DFT results

Calculations on alpha-O (at 1.5 GPa) with HSE06+D3 yield a lowest optical phonon at the zone centre (negative if imaginary) of 31.75 cm⁻¹.

With DFT (PBEsol), we obtain for intermetallic MoMn2Al (Fm-3m) a lowest optical phonon at the zone centre (negative if imaginary) of 195.6 cm⁻¹.

With DFT (PBEsol), we obtain for ordered Mg0.5Zn0.5Se (R-3m) a lowest optical phonon at the zone centre (negative if imaginary) of 56.35 cm⁻¹.

With PET-OMAD-S (machine-learned potential), we obtain for ordered CdS0.2Te0.8 (I-4m2) a lowest optical phonon at the zone centre (negative if imaginary) of 30.73 cm⁻¹.

With HSE06 hybrid DFT, we obtain for Cu2ZnSiS2Te2 (C2) (+0.75% biaxial strain in the (001) plane) a lowest optical phonon at the zone centre (negative if imaginary) of 66.84 cm⁻¹.

With DFT (PBEsol), we obtain for InAl5P4Sb2 (P3m1) a lowest optical phonon at the zone centre (negative if imaginary) of 27.72 cm⁻¹.

Calculations on In3Al3P5Sb (P3m1) with DFT (PBEsol) yield a lowest optical phonon at the zone centre (negative if imaginary) of 27.31 cm⁻¹.

Calculations on Ir4GeSi (P4/mmm) with MACE-MPA-0 (machine-learned potential) yield a lowest optical phonon at the zone centre (negative if imaginary) of 94.50 cm⁻¹.

With DFT (PBEsol), we obtain for Y2Fe2Ga (Immm) (on the lattice of Y2Ru2Ga) a lowest optical phonon at the zone centre (negative if imaginary) of 103.3 cm⁻¹.

Calculations on Ag2GaBO4 (I-4) with PBEsol+D3 yield a lowest optical phonon at the zone centre (negative if imaginary) of 50.44 cm⁻¹.

Calculations on CaCuO2 (P4/mmm) (+1.5% uniaxial strain along [110]) with DFT-LDA yield a lowest optical phonon at the zone centre (negative if imaginary) of 151.5 cm⁻¹.

With DFT (PBEsol), we obtain for In4GaP5 (I-4) (-4.5% uniaxial strain along [100], other dimensions held) a lowest optical phonon at the zone centre (negative if imaginary) of 73.92 cm⁻¹.

With PET-OMat-S (machine-learned potential), we obtain for Li4AgCl5 (lithium silver chloride) (R3m) a lowest optical phonon at the zone centre (negative if imaginary) of 26.82 cm⁻¹.

With HSE06 hybrid DFT, we obtain for In2AlPSb2 (Cm) a lowest optical phonon at the zone centre (negative if imaginary) of 53.47 cm⁻¹.

With BEEF-vdW, we obtain for Sr2BiCl (strontium bismuth chloride) (R-3m) a lowest optical phonon at the zone centre (negative if imaginary) of 47.26 cm⁻¹.

Calculations on intermetallic GdGaAl3 (I4mm) with DFT (PBEsol) yield a lowest optical phonon at the zone centre (negative if imaginary) of 99.54 cm⁻¹.

When unstrained BP (F-43m) is measured, the refractive index is 3.25 (at 589 nm). When unstrained BP (zinc-blende, F-43m) is measured, the electronic permittivity is 8.2. With SOGGA11, we obtain for wurtzite BP (P6_3mc) (-2.4% uniaxial strain along [0001]) a lowest optical phonon at the zone centre (negative if imaginary) of 192.4 cm⁻¹, a mean electronic relative permittivity of 9.479, a long-wavelength refractive index (mean over directions) of 3.079 and a birefringence (extraordinary less ordinary index) of 0.033.

With DFT (PBEsol), we obtain for intermetallic FeGa (Cmcm) (remark: not the ground state) a lowest optical phonon at the zone centre (negative if imaginary) of 68.44 cm⁻¹.

Calculations on Na2N2C2SO (Pm) with MACE-MPA-0+D3(BJ) (machine-learned potential) yield a lowest optical phonon at the zone centre (negative if imaginary) of 63.66 cm⁻¹.

With r2SCAN meta-GGA, we obtain for MoSi2C3 (Imm2) a lowest optical phonon at the zone centre (negative if imaginary) of 189.1 cm⁻¹.

Calculations on intermetallic Ba4ZnIn (P4/mmm) with DFT (PBEsol) yield a lowest optical phonon at the zone centre (negative if imaginary) of 23.89 cm⁻¹, a resistivity from phonons at 300 K (in the basal plane) of 38.65 μΩ cm, a resistivity from phonons at 300 K (along c) of 144.2 μΩ cm, an electron-phonon coupling constant λ of 0.327 and an electrons' mean free path at 300 K of 5.483 nm.

Calculations on Ba2AuO2F (R-3m) with HSE06 hybrid DFT yield a lowest optical phonon at the zone centre (negative if imaginary) of 42.45 cm⁻¹.

Calculations on intermetallic MgScPtAu (F-43m) (on the lattice of MgScPtCu) with DFT (PBEsol) yield a lowest optical phonon at the zone centre (negative if imaginary) of 87.46 cm⁻¹.

Calculations on Cu3GaS4 (copper gallium sulfide) (I-42m) with DFT (PBEsol) yield a lowest optical phonon at the zone centre (negative if imaginary) of 94.67 cm⁻¹, a resistivity from phonons at 300 K (in the basal plane) of 25.52 μΩ cm, a resistivity from phonons at 300 K (along c) of 25.30 μΩ cm, an electron-phonon coupling constant λ of 0.355 and an electrons' mean free path at 300 K of 6.607 nm.